{"formula": "tetragonal (P42/nmc) Hf0.5Zr0.5O2 co-doped with 12.5 at.% Y and 12.5 at.% Nb (cation basis)", "case": "stress-free, one quasi-random Hf12Zr12Y4Nb4O64 cell", "xc": "r2SCAN meta-GGA", "remark": "not checked against measurements", "smallest pseudocubic lattice constant [Å]": 5.107, "middle pseudocubic lattice parameter [Å]": 5.119, "largest of the three pseudocubic cell lengths [Å]": 5.213}
{"formula": "amorphous SiO2 with a methylated surface, used as a model of SiOCH, having 2.8 Si-CH3 and 1.4 OH per square nanometer", "case": "reaction C-H* + RuO4 → C-(RuO4·H)* at a full inhibitor layer of octylphosphonic acid (bound by OctPO3H2 + OH* → PC8H18O3* + H2O; 0.7 per nm²), 1.45 nm² cell", "xc": "optB88-vdW//r²SCAN+rVV10", "remark": "not checked against measurements; one patch of a glass that a learned potential made; the slab may have a lower form", "E(adsorbed products) − E(separated reactants) [eV]": -0.86}
{"formula": "c-boron nitride", "case": "iron-for-boron substitution (Fe_B)", "xc": "DD-RSH-CAM", "nearest-neighbour distance d_NN of Fe (neighbour: N), charge -1 [Å]": 1.83, "Δr(Fe) from the lattice site, q = -1 [Å]": 0.00}
{"formula": "a-InGaZnO4 (low density, 4.75 g/cc)", "case": "O atom (bonded to 2 In and 1 Ga at 1.82 to 2.15 Å), defect-free, quenched sample 4", "xc": "r2SCAN meta-GGA", "remark": "such values missed their lab check; a learned potential made the glass", "¹⁷O quadrupole coupling C_Q (eQV_zz/h) [MHz]": 4.95, "η_Q": 0.08}
{"formula": "Pca2₁ Hf0.5Zr0.5O2 with 3.12% Ca on cation sites, compensated by vacancies on 1.56% of O sites", "case": "(001) film at -2% biaxial strain, one quasi-random Zr16Hf15CaO63 cell, uniform polarization reversal with oxygen crossing the cation planes, through Pbcm", "xc": "HSE06 on r²SCAN+rVV10 geometries", "calculated band gap (at the transition state) [eV]": 4.91}
{"formula": "a 6-atom W cluster on bare AlN(10-10)", "case": "lowest flat-lying form", "xc": "r²SCAN+rVV10", "remark": "the flat form isn't level", "shortest W-W distance in the cluster [Å]": 2.31, "d_min(N_surf) [Å]": 1.98, "total Bader charge of the cluster [e]": 0.40, "Σm_Hirshfeld over the cluster atoms (spin only) [μ_B]": 4.1, "cluster–support adhesion energy, E_adh (gas-phase cluster fixed in the adsorbed geometry as reference, positive for binding) [eV]": 13.64}
{"formula": "a free-standing (101) film of 8 cation layers cut from polar orthorhombic (Pmn21) HfO2", "case": "indexed on a 3.4 × 5.1 × 3.8 Å cell, bare, faces named by its polarization as cut", "xc": "r²SCAN+rVV10", "remark": "not checked against measurements; the film left that phase as it relaxed, and what it became depends on the search", "surface excess energy per unit area relative to the parent crystal, averaged over both sides [J m⁻²]": 2.016, "ΔE vs. bulk monoclinic (P21/c) [meV per cation]": 521.1, "vacuum level of the positively polarized surface relative to the negatively polarized surface [eV]": 0.09}
{"formula": "cristobalite-like GeSe2", "sg": "I-42d", "case": "Fe on Ge's site, with the pure elements as reservoirs", "xc": "HSE06 hybrid DFT", "remark": "a hybrid suits this metal reservoir poorly; not checked against measurements", "formation energy for E_F in the middle of the band gap [eV]": 0.15, "stable charge state q at midgap E_F [e]": -1, "formation energy at the VBM for charge state 0 [eV]": 0.95, "formation energy at the VBM for charge state -1 [eV]": 1.39, "formation energy at the VBM for charge state -2 [eV]": 3.14}
{"formula": "Li2AgIn", "sg": "F-43m", "xc": "PBEsol + Boltzmann transport with electron-phonon scattering", "remark": "the same calculation in r2SCAN missed its lab check on Hall coefficients for a constant mean free path", "weak-field ordinary Hall coefficient at 295 K [×10⁻¹⁰ m³/C]": 1.41, "295 K carrier Hall mobility (phonon scattering only) [cm² V⁻¹ s⁻¹]": 19}
{"formula": "reaction Mo(N(CH3)2)4* → Mo(N(CH3)2)3* + N(CH3)2* on Mo(110) precovered with 3.4 C2H5 per nm²", "case": "1.75 nm² cell", "xc": "r²SCAN+rVV10//rev-vdW-DF2", "remark": "the same calculation in rev-vdW-DF2 missed its lab check on clean surfaces' barriers", "activation energy from the adsorbed reactant [eV]": 0.49, "transition-state energy referenced to the vapor-phase reactant [eV]": -2.18, "coverage-induced shift of the transition-state energy from its clean-surface value, both relative to the gas phase [eV]": 2.17}
{"formula": "the reaction NbCl3* → NbCl2* + Cl* on Si-terminated NbSi2(10-12)", "xc": "optB88-vdW//rev-vdW-DF2", "remark": "the same calculation in rev-vdW-DF2 missed its lab check; the surface itself rearranges", "activation energy from the adsorbed reactant [eV]": 0.44}
{"formula": "a-In–Ga–Zn–O with cation ratio In:Ga:Zn = 1:3:6", "case": "42 Zn atoms, defect-free, quenched sample 2", "xc": "r2SCAN meta-GGA", "remark": "not checked against measurements; a learned potential made the glass", "initial-state contribution to the zinc 1s binding-energy shift, averaged over the 28 atoms bonded to 4 O and referenced to the average of all zinc atoms [eV]": 0.00, "initial-state contribution to the zinc 1s binding-energy shift, averaged over the 12 atoms bonded to 5 O and referenced to the average of all zinc atoms [eV]": -0.10}
{"formula": "gaseous GeEt4", "case": "name: tetraethylgermane", "xc": "ωB97M-V//ωB97X-D3(BJ)", "cation relaxation energy (E_relaxed − E_neutral geometry) [eV]": -0.93}
{"formula": "clean C54-TiSi2(001) slab", "case": "surface Si atom (bonded to 2 Si and 3 Ti, and to F of the adsorbate; 0.1 Å below the adsorbate-free surface's top heavy atom) beside reacted WF6 (split into F4W (on Si and Ti), F (on Si and Ti) and F (on Ti)), coverage 0.64 per nm²", "xc": "RPBE ΔSCF on r²SCAN+rVV10 geometries", "remark": "its lab check passed, but had no case like this; the thin slab distorts; the surface is metastable, as it has a lower form; other products may be lower", "binding energy of the Si 2p3/2 photoemission line (zero at the Fermi level, calibrated using one measured line) [eV]": 100.18, "silicon 2p3/2 core-electron binding energy shift (ΔCEBE) from the same level in the substrate [eV]": 1.11}
{"formula": "reaction Rh(Me-amd)(CO)2(g) + 3 O2(g) → Rh(s) + 4 CO2(g) + 2 HCN(g) + 7/2 H2(g)", "case": "Me-amd: N,N'-dimethylacetamidinate", "xc": "ωB97M-V with measured sublimation enthalpies", "remark": "this method missed its lab check", "ΔH_rxn(298 K) [eV]": -11.11}
{"formula": "amorphous Al2O3 with 7.2 F per nm²", "case": "C atom (bonded to O and 2 C; one of 2 alike) of intact adsorbed acetylacetone (enol), coverage 0.90 per nm²", "xc": "r²SCAN+rVV10", "remark": "one small patch, and a learned potential made the glass; the surface is metastable, as it has a lower form", "carbon–oxygen bond length [Å]": 1.28, "d_min(C–C) [Å]": 1.40, "maximum C–C bond length [Å]": 1.49, "vertical distance above the highest heavy atom of the adsorbate-free surface [Å]": 0.8}
{"formula": "clean Si(001)-(2×1)", "case": "reaction AsH3(g) → AsH2* + H* (dissociative adsorption; AsH2 goes to the Si atom and H to the C atom) at the two atoms of one dimer (bare Si and bare C), 2.36 nm² cell", "xc": "r²SCAN+rVV10", "zero-point vibrational contribution to the activation energy out of the adsorbed precursor state [eV]": -0.08, "ΔE_ZPE of the TS with respect to the separated reactants [eV]": -0.01, "ZPE correction to the adsorption energy of the unreacted adsorbed state [eV]": 0.07, "zero-point correction to ΔE_rxn, from the separated reactants to the product [eV]": 0.14}
{"formula": "surface reaction CH3NC(CH3)O* + O* ⟶ CH3C(O)NCH2* + OH* on the Ru(0001) slab", "xc": "rev-vdW-DF2", "C–H distance in the transition state, breaking bond [Å]": 1.46, "H-O separation at the saddle point for the nascent bond [Å]": 1.25, "ν‡ (magnitude of the imaginary frequency, fixed slab) [cm^-1]": 1405, "net Bader charge of the adsorbate at the transition state [e]": -1.23, "ZPE difference between transition state and initial state [eV]": -0.15}
{"formula": "hexafluorobutadiene adsorbed on Si0.5Ge0.5(100)-(2×1), with one H on each dimer atom", "case": "coverage 0.82 per nm², intact", "xc": "r²SCAN+rVV10", "remark": "one random arrangement of the alloy; at best metastable, as a reacted form is lower in r2SCAN+rVV10", "adsorption-induced deformation energy of the surface [eV]": 0.01, "adsorbate strain energy (distortion/interaction analysis) [eV]": 0.00, "interaction energy between the deformed adsorbate and the deformed surface [eV]": -0.35, "nonlocal vdW term of the adsorption energy [eV]": -0.26}
{"formula": "3-atom iridium nucleus on the clean GaN(10-10) surface", "case": "lowest form found, unreacted with the surface", "xc": "r²SCAN+rVV10", "remark": "this method missed its lab check", "average adatom–adatom binding energy per atom of the cluster, isolated-adatom reference (positive = attractive) [eV]": 1.37, "E_(N−1) + E_1 − E_N (adsorbed clusters and isolated adatom) [eV]": 2.08, "formation energy per atom with respect to bulk metal [eV]": 2.42, "E_b/n relative to isolated gas-phase atoms (positive = bound) [eV]": 5.15}
{"formula": "gas-phase dissociative ionization e⁻ + GeHEt3 → GeEt3⁺ + H + 2 e⁻", "xc": "B2GP-PLYP-D3(BJ)//ωB97X-D3(BJ)", "remark": "not checked against measurements", "thermochemical threshold E_th(0 K) [eV]": 9.58}
{"formula": "initially bare rutile TiO2(110), after adsorbing 7.8 HCl per nm²", "case": "1.15 nm² cell", "xc": "rev-vdW-DF2//r²SCAN+rVV10", "remark": "a rebuilt layer, which a real surface needn't reach; sensitive to the slab's thickness", "ΔE_vac vs. the unmodified surface (referenced to the potential deep in the slab) [eV]": 1.19}
{"formula": "a-GaZnO (Ga:Zn = 1:1)", "case": "Ga atom (neighbours O at 1.83, 1.91 and 2.01 Å; nearest metal Ga at 2.72 Å; 1.63 Å from the defect) with the most spin in its sphere at an O vacancy (charge +1; the missing O was bonded to 2 Ga and 1 Zn; nearest metals Ga at 1.6 Å, Ga at 1.8 Å, Zn at 2.5 Å, Ga at 3.0 Å and Zn at 3.3 Å)", "xc": "HSE06 on r²SCAN geometries", "remark": "a learned potential made the glass; this form is never the stable one in HSE06", "l = 0 component of the spin population in the atom's PAW augmentation sphere [electrons]": 0.114, "p component of the local spin magnetization in the PAW sphere [electrons]": 0.096, "d component of the site-projected spin magnetisation (PAW sphere) [electrons]": 0.010}
{"formula": "monoclinic (P21/c) ZrO2 with S on 3.12% of the anion sites", "case": "stress-free, Zr32O62S2 cell", "xc": "DFT-LDA", "remark": "not checked against measurements", "average high-frequency dielectric constant ε_∞": 5.61}
{"formula": "Si–Si bond rupture in aqueous medium with HF as the etching species (silicon represented by the cluster Si(OH)3–SiH3)", "case": "6 further explicit waters, etchant at 1 mol/L, an alternative to the lowest path found, associative path", "xc": "LC-ωPBE-D3(BJ)/SMD//B3LYP-D4", "remark": "this method missed its lab check", "Gibbs free energy of activation ΔG‡ at 25 °C for the greatest climb from the reactants or any previously reached minimum [kJ/mol]": 94.1}
{"formula": "gas-phase dissociative electron attachment e⁻ + OtBu → tBu + O⁻", "case": "parent molecule: tert-butoxyl radical", "xc": "ωB97M-V//ωB97X-D3(BJ)", "remark": "not checked against measurements", "thermochemical threshold E_th(0 K) [eV]": 2.50}
{"formula": "the aqueous oxidation of the Ge-H bond of GeH(SiH3)F-H (a cluster model of SiGe) by HO2⁻", "case": "3 further explicit waters, etchant at 1 mol/L, multistep oxidation", "xc": "ωB97M-V/SMD//B3LYP-D4", "remark": "this method missed its lab check; probably too high, as this functional overestimates saddles with a long O-O bond", "electronic energy of the second transition state relative to the separated reactants (H-O forms, Ge-H breaks, O-O breaks and H transfer) [kJ/mol]": 50.2}
{"formula": "a 4-atom Mo cluster on β-Si3N4(10-10) with 4.5 NH2 and 4.5 NH per nm²", "case": "lowest form found, unreacted with the surface", "xc": "GGA-PBEsol", "remark": "the same calculation in r2SCAN+rVV10 missed its lab check; may include a change of the surface itself; rests on an intact structure that is metastable against reacting with the surface", "average adatom–adatom binding energy per atom of the cluster, isolated-adatom reference (positive = attractive) [eV]": 3.32, "E_(N−1) + E_1 − E_N (adsorbed clusters and isolated adatom) [eV]": 4.84, "formation energy per atom with respect to bulk metal [eV]": 3.11, "E_b/n relative to isolated gas-phase atoms (positive = bound) [eV]": 4.01, "ΔE of fission into supported clusters of size 2 and 2 [eV]": 3.27}
{"formula": "a-InZnO (In:Zn = 1:5)", "case": "Zn atom (bonded to 4 O; 3.94 Å from the defect) at interstitial H (charge -1; as H on metal; nearest metals Zn at 1.6 Å, Zn at 1.7 Å, Zn at 2.7 Å, Zn at 2.8 Å and In at 2.8 Å)", "xc": "LAK on r²SCAN geometries", "remark": "such values missed their lab check; a learned potential made the glass; usually not the lowest form at this charge", "zinc-67 quadrupolar coupling C_Q [MHz]": 25.5}
{"formula": "substitutional Cl at the Pt site 4.0 Å below the Si-terminated PtSi(011) surface", "case": "axes b < a < c, Cl relaxes off the site", "xc": "rev-vdW-DF2", "remark": "metastable, as a structure with a displaced host atom lies lower", "height of Cl relative to the top atomic plane of the clean surface [Å]": -4.50, "Cl off-centering distance [Å]": 0.84, "nearest-neighbor Cl–Si distance [Å]": 2.18, "q_Bader(Cl) [e]": -0.84, "largest shift in a host atom's position [Å]": 0.77}
{"formula": "cubic Laves phase Pt2La", "case": "r2SCAN structure", "xc": "r²SCAN with spin–orbit coupling + Boltzmann transport with a constant mean free path", "remark": "not checked against measurements", "three-axis-averaged transverse orbital Δρ/ρ(0) at Bℓ = 100 T nm (ℓ the mean free path) [%]": 1.4, "three-axis-averaged transverse orbital Δρ/ρ(0) at Bℓ = 1000 T nm (ℓ the mean free path) [%]": 59, "three-axis-averaged longitudinal orbital magnetoresistance at Bλ = 100 T·nm [%]": 0.42, "three-axis-averaged longitudinal orbital magnetoresistance at Bλ = 1000 T·nm [%]": 10}
{"formula": "the reaction NiH(tmeda)Cl* + H* → Ni(tmeda)Cl* + H2* on Ni(111)", "case": "tmeda: tetramethylethylenediamine", "xc": "rev-vdW-DF2", "remark": "this method puts whole depositions too far uphill", "reaction energy at infinite separation of the adsorbed species [eV]": 0.88}